Calculated properties

With PET-OMat-S (machine-learned potential), we obtain for AlGa3In4As8 in P-4m2 an elastic stiffness coefficient c44 of 38.22 GPa, a Poisson's ratio (Hill) of 0.265, a calculated Vickers hardness (empirical relation) of 4.449 GPa, a polycrystalline longitudinal sound velocity of 4.271 km/s, a polycrystalline shear wave velocity of 2.415 km/s and a Θ_D (elastic) of 267.9 K.

Calculations on BeCd6S3Te4 in R3m with PET-MAD-S 1.6 (machine-learned potential) yield an elastic stiffness coefficient c44 of 14.13 GPa, a Poisson's ratio (Hill) of 0.344, a polycrystalline longitudinal sound velocity of 3.626 km/s, a polycrystalline shear wave velocity of 1.770 km/s and a Θ_D (elastic) of 192.8 K.

With MACE-MPA-0 (machine-learned potential), we obtain for Ir6MoTa in P-6m2 an elastic stiffness coefficient c44 of 163.1 GPa, a Poisson's ratio (Hill) of 0.285, a polycrystalline longitudinal sound velocity of 5.564 km/s, a polycrystalline shear wave velocity of 3.053 km/s and a Θ_D (elastic) of 412.7 K.

Calculations on In4HgP4Te in R3m with PET-OMat-S (machine-learned potential) yield an elastic stiffness coefficient c44 of 19.94 GPa, a Poisson's ratio (Hill) of 0.292, a polycrystalline longitudinal sound velocity of 3.953 km/s, a polycrystalline shear wave velocity of 2.142 km/s and a Θ_D (elastic) of 233.8 K.

With PET-OMat-S+D3(BJ) (machine-learned potential), we obtain for Zr3Pt2NiGe3 in P3m1 an elastic stiffness coefficient c44 of 63.81 GPa, a Poisson's ratio (Hill) of 0.305, a polycrystalline longitudinal sound velocity of 4.979 km/s, a polycrystalline shear wave velocity of 2.638 km/s and a Θ_D (elastic) of 332.5 K.

With DFT-r2SCAN, we obtain for Al4B2As5Sb in P3m1 (on the lattice of Ga4B2As5Sb) an elastic stiffness coefficient c44 of 40.94 GPa, a Poisson's ratio (Hill) of 0.266, a polycrystalline longitudinal sound velocity of 5.843 km/s, a polycrystalline shear wave velocity of 3.298 km/s and a Θ_D (elastic) of 398.1 K.

With PET-OMat-S (machine-learned potential), we obtain for TiRu4Ta3 in I4/mmm an elastic stiffness coefficient c44 of 69.12 GPa, a Poisson's ratio (Hill) of 0.358, a polycrystalline longitudinal sound velocity of 5.046 km/s, a polycrystalline shear wave velocity of 2.375 km/s and a Θ_D (elastic) of 318.1 K.

With GFN1-xTB (tight binding), we obtain for YGaIn4N6 in P3 an elastic stiffness coefficient c44 of 10.34 GPa, a Poisson's ratio (Hill) of 0.352, a polycrystalline longitudinal sound velocity of 3.324 km/s, a polycrystalline shear wave velocity of 1.588 km/s and a Θ_D (elastic) of 224.6 K.

With PET-MAD-S 1.6 (machine-learned potential), we obtain for W2V5 in R-3m an elastic stiffness coefficient c44 of 57.33 GPa, a Poisson's ratio (Hill) of 0.367, a polycrystalline longitudinal sound velocity of 4.731 km/s, a polycrystalline shear wave velocity of 2.168 km/s and a Θ_D (elastic) of 300.0 K.

With PET-MAD-S 1.6 (machine-learned potential), we obtain for K4Zn4As2BiSb in I4mm an elastic stiffness coefficient c44 of 14.67 GPa, a Poisson's ratio (Hill) of 0.239, a polycrystalline longitudinal sound velocity of 3.243 km/s, a polycrystalline shear wave velocity of 1.900 km/s and a Θ_D (elastic) of 209.1 K.

With WC, we obtain for Mg in I4/mmm an elastic stiffness coefficient c44 of 35.16 GPa.

Calculations on In2Ba in P6/mmm with SevenNet-l3i5 (machine-learned potential) yield an elastic stiffness coefficient c44 of 15.59 GPa, a Γ-point frequency of the computational cell's topmost phonon branch of 109.0 cm^-1, a Poisson's ratio (Hill) of 0.337, a polycrystalline longitudinal sound velocity of 2.207 km/s, a polycrystalline shear wave velocity of 1.093 km/s and a Θ_D (elastic) of 112.1 K.